Calculated properties

Task: estimate the PBE result for a neutral vacant O site (site 7 of 8) in ordered Mg₀.₁₂₅Cd₀.₃₇₅Zn₀.₅O (No. 156) (48-atom cell, from the pure elements).
Answer: formation energy E_f 4.42 eV

Q: What does PBEsol give for neutral interstitial O in ordered InGa₀.₅Al₀.₅O₃ (No. 187) (30-atom cell, from the pure elements)?
A: The formation energy E_f is 1.80 eV.

Q: What does MS2 give for a neutral vacant Se site (site 6 of 7) in Pt₃SSe₇Ti (No. 6) (24-atom cell, from the pure elements) (remark: doubtful: it includes the strain energy of another functional's geometry)?
A: The formation energy E_f is 1.83 eV.

Q: What does PET-MAD-S 1.6 (machine-learned potential) give for a neutral Sn-on-Zn antisite in CSnTeZn (No. 160) (28-atom cell, from the pure elements)?
A: The formation energy E_f is 1.77 eV.

Q: What does SevenNet-0 (machine-learned potential) give for a neutral vacant Ti site in rock-salt titanium(III) nitride (32-atom cell, Ti-rich)?
A: The formation energy E_f is 3.75 eV.

Task: estimate the PET-OMat-S (machine-learned potential) result for a neutral Al-on-Sc antisite in AlO₄ScZn (No. 74) (28-atom cell, from the pure elements).
Answer: formation energy E_f 0.93 eV

Task: estimate the SevenNet-l3i5 (machine-learned potential) result for a neutral P-on-Al antisite (4-fold site) in Al₂NP (No. 160) (28-atom cell, from the pure elements).
Answer: formation energy E_f 1.60 eV

Q: What does AM05 give for a neutral vacant Si site (site 3 of 4) in ordered Ge₀.₆Si₀.₄ (No. 8) (30-atom cell, Si-rich) (remark: doubtful: it includes the strain energy of another functional's geometry)?
A: The formation energy E_f is 2.99 eV.

Task: estimate the PET-OMat-S (machine-learned potential) result for a neutral Ti-on-As antisite in As₂BaOTi₂ (No. 123) (24-atom cell, from the pure elements).
Answer: formation energy E_f 4.48 eV

Task: estimate the MACE-MPA-0 (machine-learned potential) result for a neutral vacant Se site (site 2 of 2) in ordered MoSSe₀.₅Te₀.₅ (No. 156) (36-atom cell, from the pure elements) (remark: doubtful: it includes the strain energy of another functional's geometry).
Answer: formation energy E_f 2.30 eV

Q: What does LDA give for a neutral vacant Ge site (next to 4 Si) in Ge₂Si (No. 22) (under -1% of biaxial strain in the (110) plane ({100} on the underlying cubic axes), 30-atom cell, Si-rich) (remark: doubtful: it includes the strain energy of another functional's geometry)?
A: The formation energy E_f is 3.31 eV.

Task: estimate the r²SCAN result for neutral interstitial Li in Cd₅S₃Se₃Zn (No. 156) (48-atom cell, from the pure elements).
Answer: formation energy E_f -0.18 eV